DFT results

At the r2SCAN molecular dynamics level, one impact of a neutral 50 eV Ar atom on rearranged form of amorphous SiO2 with F (incident along the normal, on a line that passes 0.81 Å from F at the top and 1.47 Å from Si 1.3 Å below the top, slab at 0 K, at the moment of the greatest force on the projectile) (remark: one trajectory, not a mean; a learned potential made the glass) shows a force on the projectile of 40.9 eV/Å, a distance from the projectile to the nearest F atom of 1.45 Å and a depth of the projectile (below the host's highest atom, negative above it) of -0.80 Å.
According to r2SCAN molecular dynamics, one impact of a neutral 25 eV Ar atom on rearranged form of bare β-Si3N4(0001) (incident along the normal, on a line that passes 0.67 Å from N 0.5 Å below the top and 1.64 Å from Si 0.9 Å below the top, slab at 0 K, at the moment of the greatest force on the projectile) (remark: one trajectory, not a mean) has a force on the projectile of 21.5 eV/Å, a distance from the projectile to the nearest N atom of 1.72 Å, a depth of the projectile (below the host's highest atom, negative above it) of -0.76 Å and a kinetic energy of the projectile of 12.85 eV.
According to r2SCAN molecular dynamics, one impact of a neutral 5 eV F atom on MoS2 in the monolayer limit (incident along the normal, aimed at a point 0.1 Å from the highest Mo atom, on a line that passes 1.77 Å from S at the top and 1.80 Å from S at the top, slab at 0 K, at the moment of the greatest force on the projectile) (remark: one trajectory, not a mean) has a force on the projectile of 10.6 eV/Å, a distance from the projectile to the nearest S atom of 1.41 Å, a depth of the projectile (below the host's highest atom, negative above it) of -0.95 Å and a kinetic energy of the projectile of 0.32 eV.
At the r2SCAN molecular dynamics level, one impact of a neutral 35 eV Ar atom on pristine (100) facet of MgO (incident along the normal, aimed at a point 0.1 Å from the highest Mg atom, on a line that passes 0.10 Å from Mg at the top and 0.09 Å from O 2.1 Å below the top, slab at 0 K, at the moment of the greatest force on the projectile) (remark: one trajectory, not a mean) shows a force on the projectile of 59.2 eV/Å, a distance from the projectile to the nearest Mg atom of 1.43 Å and a depth of the projectile (below the host's highest atom, negative above it) of -1.20 Å.
According to r2SCAN molecular dynamics, one impact of a neutral 25 eV Ar atom on Cl/W(110) with 7.1 Cl per nm² added to the bare surface (incident along the normal, aimed at a point 0.1 Å from the highest atom, which is Cl, on a line that passes 0.08 Å from Cl 1.9 Å above the top and 1.30 Å from W 0.1 Å below the top, slab at 0 K, at the moment of the greatest force on the projectile) (remark: one trajectory, not a mean) has a force on the projectile of 31.3 eV/Å, a distance from the projectile to the nearest Cl atom of 1.61 Å, a depth of the projectile (below the host's highest atom, negative above it) of -3.31 Å and a kinetic energy of the projectile of 7.39 eV.
According to r2SCAN molecular dynamics, one impact of a neutral 25 eV C atom on bare monoclinic HfO2(-111) (incident along the normal, on a line that passes 0.80 Å from O 1.2 Å below the top and 1.59 Å from Hf 1.2 Å below the top, slab at 0 K, at the moment of the greatest force on the projectile) (remark: one trajectory, not a mean) has a force on the projectile of 44.1 eV/Å, a distance from the projectile to the nearest O atom of 0.99 Å and a depth of the projectile (below the host's highest atom, negative above it) of 0.69 Å.